With r2SCAN, we obtain for Mg3Pd4Ga2 (No. 164) a ⟨q_Bader⟩(Mg) of 1.57 e, a ⟨q_Bader⟩(Pd) of -1.23 e and a ⟨q_Bader⟩(Ga) of 0.11 e. Calculations on Rb2Hg2PdBr2Cl6 (C2/m) with r²SCAN+rVV10 yield a mean atomic volume of 28 Å³ per atom. With r²SCAN+rVV10 shifted to the HSE06 gap, we obtain for K3Na3CdCl8 (R-3m) an energy at which direct absorption first reaches 1 per micrometre of 5.81 eV, a calculated onset energy in excess of the band gap E_g of 0.24 eV, an energy at which direct absorption first reaches 10 per micrometre of 6.46 eV, an α_direct at λ = 589 nm of 0.00 per μm and a maximum theoretical PV efficiency for a 0.5-micrometer-thick absorber (direct absorption only) of 0.0 %. Calculations on Rb3PO4 (No. 62) with r2SCAN yield an average Bader volume per Rb atom of 25.5 Å3, an average Bader volume per P atom of 2.9 Å3 and an average Bader volume per O atom of 17.6 Å3. With r2SCAN, we obtain for Li2PbGeSe4 (Cm) a V_zz at the Ge nucleus of 1.13 ×10²¹ V/m², an electric field gradient asymmetry η at the germanium nucleus of 0.44, a magnitude of the Ge quadrupole coupling constant of 5.37 MHz and a maximum germanium nuclear quadrupole resonance (NQR) frequency of 0.880 MHz. Calculations on K2MoO3S (No. 12) with HSE06 yield a calculated energy gap of 4.0 eV. With r²SCAN+rVV10, we obtain for CsMg4Sb2As (No. 123) a ΔH_f of -0.7 eV per atom. Calculations on Sr4CaAl9 (No. 166) with r2SCAN yield an unscreened plasma energy of the conduction electrons of 3.23 eV, a lowest of the three principal unscreened plasma energies of 1.69 eV, a lowest plasmon excitation energy of 12.17 eV, a total solar absorptance of an opaque surface of 41 %, a T_lum (film thickness 10 nm) of 20 % and a spectral width of the hyperbolic regime of 0.06 eV. With r²SCAN+U, we obtain for FeSn(BO3)2 (No. 2) an antiferromagnetic ordering temperature of 2.9 K, a molecular-field ordering temperature of 3.9 K, a Weiss temperature θ_W of -2.4 K, an energy span of the magnon dispersion of 0.60 meV, a maximum magnon velocity v_max of 0.25 km/s and a spin-wave velocity along the slowest direction of 0.16 km/s. With r2SCAN, we obtain for Ba2Pd5Au5 (Pmmm) a real dielectric function ε_1(633 nm) of 2.4 and an absorptive part ε_2 of the complex permittivity for 633 nm light of 20. Calculations on La5AuSn2 (No. 55) with r2SCAN yield a D(E_F) with spin-orbit interaction of 0.61 per eV per atom. Calculations on CrCu5Ga2 (No. 123) with r2SCAN yield a N(E_F) of 0.28 per eV per atom. Calculations on RaSr2Sb2 (No. 164) with r²SCAN+rVV10 yield an effective hole mass parallel to the ab plane of 2.3 m₀ and a hole effective mass along the c axis of 0.82 m₀. Calculations on BaSr2Ca2F10 (No. 139) with r2SCAN yield a Ba 5p orbital occupancy per atom of 5.9, a VBM-referenced center of mass of the occupied Ba 5p partial DOS of -8.12 eV, a F 2p orbital occupancy per atom of 5.8 and a VBM-referenced center of mass of the occupied F 2p partial DOS of -0.95 eV. With r2SCAN, we obtain for NaLiIrCl6 (No. 163) an unscreened plasma frequency of 0.64 eV, a root-mean-square Fermi velocity of 1.16 ×10⁵ m/s, a ρλ of 146 ×10⁻¹⁶ Ω m², a lowest plasma frequency ω_p of 0.64 eV, a largest intraband plasma frequency of 0.65 eV and a product of bulk resistivity and mean free path (ρ_0λ) along the optimal axis of 137 ×10⁻¹⁶ Ω m². With r2SCAN, we obtain for Hf3RuGa3 (No. 63) a real dielectric function ε_1(633 nm) of -2.2 and an absorptive part ε_2 of the complex permittivity for 633 nm light of 18. With HSE06, we obtain for Rb2Pb2AsP (P3m1) a calculated E_g^dir of 0.93 eV, a calculated SOC-corrected band gap of 0.56 eV and a calculated E_g^dir (with SOC) of 0.63 eV. With HSE06, we obtain for IrBr3 (No. 162) a calculated E_g^dir of 2.97 eV, a calculated SOC-corrected band gap of 2.74 eV and a calculated E_g^dir (with SOC) of 2.85 eV. With r2SCAN, we obtain for the 99Ru Mössbauer spectrum of TiMnRuGa (F-43m) an electric field gradient asymmetry η at the ruthenium nucleus of 0.00. Calculations on La4P2TeSe (No. 10) with r²SCAN+rVV10 yield a La 5d orbital occupancy per atom of 2.0, a La 4f orbital occupancy per atom of 0.2, a lanthanum 4f band centre (filled states only, Fermi level at zero) of -2.33 eV, a P 3p orbital occupancy per atom of 3.8, a phosphorus 3p band centre (filled states only, Fermi level at zero) of -2.59 eV and a Te 5s orbital occupancy per atom of 1.6. Calculations on C7H3N2NaO6 (P3121) with r²SCAN+rVV10 yield a pressure coefficient of the band gap dE_g/dP of -30.1 meV/GPa, a calculated volumetric deformation potential of the energy gap of 0.71 eV, a calculated V(∂E_g^dir/∂V) of 0.57 eV and a bulk modulus under hydrostatic loading of 23.7 GPa. With r2SCAN, we obtain for Ni8SiP2 (No. 71) a ⟨q_Bader⟩(Ni) of 0.03 e, a ⟨q_Bader⟩(Si) of 0.53 e and a ⟨q_Bader⟩(P) of -0.37 e. Calculations on LaVSn (No. 129) with r2SCAN yield an unscreened plasma frequency of 1.37 eV, a root-mean-square Fermi velocity of 2.71 ×10⁵ m/s, a ρλ of 80.4 ×10⁻¹⁶ Ω m², a lowest plasma frequency ω_p of 0.99 eV, a largest intraband plasma frequency of 1.52 eV and a product of bulk resistivity and mean free path (ρ_0λ) along the optimal axis of 70.8 ×10⁻¹⁶ Ω m². With HSE06, we obtain for C6PF15 (R-3) a calculated energy gap of 6.3 eV.